Simulation summary

[RPBE ΔSCF on r2SCAN+rVV10 geometries] clean Ir(111) surface, N atom (in C9H17N2Zr; bonded to 2 C and Zr, and to Ir of the surface; one of 2 alike) of reacted ZrCp(NMe2)3 (split into C9H17N2Zr (on Ir) and C2H6N (on Ir)), coverage 0.98 per nm² (remark: not checked against measurements; other products may be lower): core-level N 1s binding-energy shift (relative to N bonded to 2 C and Zr in gaseous ZrCp(NMe2)3, a mean over 3 such atoms, after adding the adsorbate-free surface's work function) = 1.28 eV
[LAK on r2SCAN geometries] amorphous In-Ga-O with In:Ga = 1:1, O atom (bonded to 2 In and 1 Ga at 1.82 to 2.15 Å), defect-free, quenched sample 6 (remark: such values missed their lab check; a learned potential made the glass): nuclear quadrupole coupling constant C_Q of ¹⁷O = 4.82 MHz
[r2SCAN+rVV10] α-cristobalite SiO2(101) with 4.9 single silanols per nm², band of the torsion of OH bonded to Mo (one mode per cell) at the reacting site before the step O-MoCl3(OH)* + H2O → O-MoCl2(OH)2* + HCl (earlier: MoCl5 binds at O-H and loses Cl as HCl, then H2O replaces the grafted group's Cl with OH, releasing HCl), 1.6 nm² cell (remark: such values missed their lab check in r2SCAN+rVV10; less sure, as it couples to atoms that were held): harmonic vibrational frequency = 784 cm^-1, ω_harm (D in place of H) = 572 cm^-1
[PBE0-D3(BJ)//ωB97X-D3(BJ)] gas-phase dissociative ionization e⁻ + LaCl2(NMe2) → LaCl2 + NMe2⁺ (rearranged) + 2 e⁻ (remark: not checked against measurements): reaction threshold energy from thermochemistry at 0 K = 9.48 eV
[rev-vdW-DF2] Mo(NH)I3(ad) → MoNI3(ad) + H(ad) on β-Mo2N(001) (Mo/N-terminated) (remark: this method puts whole depositions too far uphill; the program warned about an electronic state): ΔrE for separately adsorbed species = -0.24 eV
[PBEsol] otherwise H-covered Si(110), band of the antisymmetric stretch of H bonded to B and Ge (one mode per cell) at the reacting site after the step B2H6(g) → BH3* + BH3(g) (at two bonded surface atoms (bare Ge and bare Ge)), 1.3 nm² cell (remark: the product may have lower forms): harmonic vibrational frequency = 1305 cm^-1
[rev-vdW-DF2] Ru(Me-amd)2(CO)2 adsorbed on Ru/Si-terminated CsCl-type RuSi(110), Me-amd: N,N'-dimethylacetamidinate: vibrational zero-point energy change accompanying adsorption = 0.06 eV, Bader charge on the adsorbate (net) = -0.21 e, ΔΦ_ads at an area of 1.7 nm² per adsorbate = -1.43 eV
[transition-state theory on RPBE with PBEsol's prefactor] a single Co adatom at a B step (with a triangular microfacet) of Ru(0001) (remark: the same calculation in r2SCAN+rVV10 missed its lab check on barriers): rate constant k(25 °C) per path for hops along the step's lower edge = 45000 s⁻¹, rate constant k(100 °C) per path for hops along the step's lower edge = 1.5e+06 s⁻¹, rate constant k(250 °C) per path for hops along the step's lower edge = 8.6e+07 s⁻¹, rate constant k(400 °C) per path for hops along the step's lower edge = 8.1e+08 s⁻¹
[PBEsol ΔSCF on HSE06 geometries] Si3N4 on Si(001), Si atom (bonded to 1 N at 1.78 Å and 3 Si at 2.36 to 2.55 Å; 2.5 Å from the defect's centre; 1.5 Å into the Si from the interface) at a Si vacancy (charge -1; spin moment 1 μB; 3.8 Å into the Si from the interface) in a stack (remark: atoms' shifts narrowly missed their lab check; one small model of the interface; the mean of any spin-split line; atoms move off their sites; the frozen core made Si's shifts 12% too large in test molecules): ΔEB(Si 2p) referenced to the mean EB inside the Si without the defect = 0.15 eV
[r²SCAN] amorphous Ga-Zn-O with Ga:Zn = 5:1, Ga atom (neighbours O at 1.82, 1.84, 1.87 and 1.93 Å; nearest metal Ga at 3.03 Å; 3.8 Å from the defect) at an O vacancy holding one H (charge 0; as H on metal; the missing O was bonded to 3 Ga; nearest metals Ga at 1.8 Å, Ga at 1.9 Å, Ga at 2.5 Å, Ga at 3.0 Å and Zn at 3.0 Å) (remark: not checked against measurements; a learned potential made the glass; this method's Ga and In couplings were 30 to 70% too small in two measured radicals; the isotropic part lacks core polarization; this form is never the stable one in HSE06): A_iso(⁶⁹Ga) = -30.3 MHz, principal value of A(⁶⁹Ga) with the smallest magnitude = -27.4 MHz, principal ⁶⁹Ga hyperfine coupling constant of intermediate magnitude = -31.4 MHz, largest-magnitude ⁶⁹Ga A-tensor principal component = -32.2 MHz
[r2SCAN ΔSCF on r2SCAN+rVV10 geometries] OH-terminated m-HfO2(-111) (terminal OH: 2.3 nm⁻², bridging OH: 2.3 nm⁻²), surface Hf atom (bonded to 6 O, and to Cl of the adsorbate; 1.5 Å below the adsorbate-free surface's top heavy atom; one of 2 alike) beside reacted SiMe2Cl2 (split into C2H6ClSi (on Hf and O) and Cl (on Hf)), coverage 0.76 per nm² (remark: its lab check passed, but had no case like this; other products may be lower; less sure for a transition metal in a compound): ΔEB(Hf 4f7/2) relative to the substrate line = 0.09 eV, Hf 4f7/2 core-level shift excluding final-state screening, relative to the same line of the substrate = 0.00 eV, screening component of the substrate-referenced hafnium 4f7/2 binding-energy shift = 0.09 eV
[r²SCAN] dinickel silicide (Pnma, #62), freestanding NW (wire axis ∥ [010], D = 0.57 nm), 9 atoms per repeat, as Ni6Si3 (remark: magnetic here, unlike the bulk, perhaps spuriously; functionals differ widely on its moments; another spin state competes): maximum atomic magnetic moment = 0.43 Bohr magnetons, minimum local magnetic moment (negative if antiparallel to the largest) = -0.02 Bohr magnetons, net total of the atom-resolved magnetic moments (9-atom cell) = 1.19 Bohr magnetons